Simulation summary

| Crystal | Case | Method | Remark | Bond length Co-H [Å] | Shortest bond length Co-Co [Å] | Longest bond length Co-Co [Å] |
|---|---|---|---|---|---|---|
| bare Co(0001) slab | surface Co atom (bonded to H and 9 Co; level with the adsorbate-free surface's top heavy atom; one of 3 alike) beside reacted EtSH (split into C2H5S (on Co) and H (on Co)), at a coverage of 1.19/nm² | r2SCAN+rVV10 | other products may be lower | 1.74 | 2.40 | 2.51 |